{"compound": "amorphous InGaZnO4 (cooled at 270 K/ps)", "system": "O atom (bonded to 1 In and 2 Ga; 2.81 Å from the defect) at interstitial H (charge -1; as a hydroxyl; nearest metals Ga at 2.2 Å, In at 2.6 Å, In at 2.6 Å, Zn at 2.9 Å and In at 3.4 Å)", "method": "r²SCAN", "remark": "such values missed their lab check; a learned potential made the glass; it may ionize in a larger cell; metals trap two of the electrons, and in HSE06 such forms are almost never as stable as charge +1", "C_Q(¹⁷O) [MHz]": 6.13, "quadrupolar asymmetry parameter ηQ": 0.33}